First-principles data

- gas-phase dissociation BMe(NMe3) → B(NMe3) + CH3: PBE0-D3(BJ)//ωB97X-D3(BJ) (remark: not checked against measurements) bond dissociation energy D_0 3.47 eV
- W (110), bare, reaction BuCCH → C6H9* + H* (by C-H scission; BuCCH = 1-hexyne), in-plane cell area 1.13 nm², pressure of the gas 10 Pa: transition-state theory on rev-vdW-DF2//r2SCAN+rVV10 (remark: this method missed its lab check on sticking probabilities) Arrhenius activation energy referenced to the adsorbed state at 250 °C 1.01 eV, log10 of the first-order rate constant for reaction of the adsorbed species, in s⁻¹, at 250 °C 3.9, common logarithm of the rate coefficient for the reverse process (per second) at 250 °C 3.0, log10 of the reaction probability at 250 °C 0.0
- H2* on Cl-precovered Rh(111), 7.0 Cl nm⁻², in-plane cell area 1.01 nm²: rev-vdW-DF2 (remark: this method missed its lab check on clean surfaces) binding energy to the surface (negative if bound) -0.02 eV
- dehydrated a-SiO2 surface carrying free OH groups (1.4 per nm²) alongside strained, exposed Si atoms, N atom (bonded to 2 C and Hf, and to Si of the surface) of intact adsorbed Hf(NEtMe)4, at a coverage of 0.69/nm²: PBEsol ΔSCF on r2SCAN+rVV10 geometries (remark: not checked against measurements; one small patch, and a learned potential made the glass; the surface is metastable, as it has a lower form; at best metastable, as a reacted form is lower) N 1s core-electron binding energy (CEBE) relative to that of N with 2 C and one Hf as bonded neighbors in the free TEMAH molecule 1.96 eV